Simulation summary

Formula; Space group; System; Theory; Remark; Result
ordered Sc0.125Ga0.875N; Cm; v_N center, at (0.76, 0, 0.65) on Wyckoff site 2a, growth optimized to form this defect; r2SCAN with HSE06 band edges; further charges may be stable; "formation energy with Fermi level at valence band top (charge +3) -1.51 eV; formation energy with Fermi level at valence band top (charge +2) -1.09 eV; formation energy with Fermi level at valence band top (charge +1) -0.39 eV; formation energy with Fermi level at valence band top (charge 0) 2.43 eV; formation energy with Fermi level at valence band top (charge -1) 5.76 eV; formation energy with Fermi level at valence band top (charge -2) 9.36 eV"
MoCaSr2O6(001) surface; Pmmn; terminated by half a layer of O, with 2 Sr beneath, from the bulk band edges; HSE06; -; ionization energy 6.71 eV
ZnSiSb2; I-42d; O_Sb center, at the chemical potential limit most favorable to the defect; r2SCAN+rVV10 with HSE06 band edges; further charges may be stable; "formation energy with Fermi level at valence band top (charge +1) 2.63 eV; formation energy with Fermi level at valence band top (charge 0) 3.26 eV; formation energy with Fermi level at valence band top (charge -1) 3.39 eV; formation energy with Fermi level at valence band top (charge -2) 4.35 eV; formation energy with Fermi level at valence band top (charge -3) 5.13 eV"
IrSr3; Cmcm; -; r2SCAN+rVV10; -; energy of formation -0.14 eV/atom
SrBa2O3(010) surface; Fddd; SrBa2O3-terminated, with SrBa2O3 beneath; r2SCAN; -; tensile surface stress averaged over directions 1.5 N/m
Ga3PtBa(101) surface; I4mm; terminated by half a layer of Ba, with Ga and Pt beneath; r2SCAN; -; work function 2.44 eV
KAsO3(001) surface; P2_12_12_1; O-terminated, with K beneath; r2SCAN; -; computed gap at face 3.96 eV
monoclinic HfO2; P21/c; F on O's site next to Zr on Hf's site; PBE0; -; "binding energy (positive if they attract) (F_O(+1) + Zr_Hf(0) → F_O–Zr_Hf(+1)) 0.02 eV; binding energy (positive if they attract) (F_O(0) + Zr_Hf(0) → F_O–Zr_Hf(0)) 0.36 eV; binding energy (positive if they attract) (F_O(0) + Zr_Hf(-1) → F_O–Zr_Hf(-1)) 0.32 eV"
cubic ZnTe; -; Cl_Te–v_Te; HSE06; "Cl_Te–v_Te(0) can rearrange into a lower defect; the host may rearrange around Cl_Te–v_Te(0); the host may rearrange around Cl_Te–v_Te(-1)"; "metastable transition level above valence band (0/-1) 1.13 eV; metastable transition level below conduction band (0/-1) 1.11 eV"
BiSr4I5; C2/m; C_Bi center; HSE06; further charges may be stable; "transition level above valence band (0/-1) 0.59 eV; transition level below conduction band (0/-1) 1.39 eV"
CaV3O7; Pnma; neutral Ca vacancy, Ca-rich; r2SCAN+U; -; defect formation energy 7.45 eV
GaCuSeS; I2_12_12_1; N_S center; r2SCAN with HSE06 band edges; -; "transition level above valence band (0/-1) 0.16 eV; transition level below conduction band (0/-1) 1.58 eV"
MnPd0.25Ni0.75; P4/mmm; random alloy; r2SCAN; -; "mean nearest neighbour distances (Mn–Pd) 2.63 Å; mean nearest neighbour distances (Mn–Ni) 2.58 Å; mean nearest neighbour distances (Pd–Pd) 2.74 Å; mean nearest neighbour distances (Pd–Ni) 2.69 Å; mean nearest neighbour distances (Ni–Ni) 2.65 Å"
4H-SiC; P6_3mc; C_i center; r2SCAN; -; "transition level above valence band (+2/+1) 0.63 eV; transition level above valence band (+1/0) 1.15 eV; transition level above valence band (0/-1) 2.18 eV; transition level above valence band (-1/-2) 2.41 eV"
V2MoFe; Fm-3m; (110) surface, ending in V2MoFe over V2MoFe; r2SCAN; -; "outer atoms move out from slab middle (V) -0.03 Å; outer atoms move out from slab middle (Mo) -0.01 Å; outer atoms move out from slab middle (Fe) -0.12 Å"
FeTeO3F(011) surface; P2_1/c; F-terminated, with F and TeO beneath; r2SCAN+U; -; computed gap at face 2.67 eV
MoZrO5(001) surface; C2/c; terminated by half a layer of Zr, with O beneath, from the bulk band edges; HSE06; -; electron affinity 5.30 eV
rock salt MgO; -; Ag_i center; HSE06; -; "transition level above valence band (0/-1) 6.29 eV; transition level below conduction band (0/-1) 0.25 eV"
Sr6AgN; C2/m; -; r2SCAN+rVV10; -; volume 39.3 Å³/atom
Zn2OSe(102) surface; I-42d; Zn-terminated, with Zn2O2Se2 beneath, from the bulk band edges; r2SCAN; -; electron affinity 4.77 eV
Sc3C(0001) surface; R-3m; terminated by half a layer of C, with Sc beneath; r2SCAN; -; work function 3.90 eV
ordered Hg0.75Cd0.25S; I-42m; v_Cd center, at the chemical potential limit most favorable to the defect; r2SCAN+rVV10 with HSE06 band edges; further charges may be stable; formation energy with Fermi level in mid gap 1.19 eV
β-ZnP2; P21/c; Ge on P's site, site 4e at 0.08 0.74 0.89; r2SCAN with HSE06 band edges; further charges may be stable; "transition level above valence band (0/-1) 0.97 eV; transition level below conduction band (0/-1) 0.47 eV"
Li4UO5; I4/m; Mg on Li's site; HSE06; -; "transition level above valence band (+1/0) 3.29 eV; transition level below conduction band (+1/0) 0.75 eV"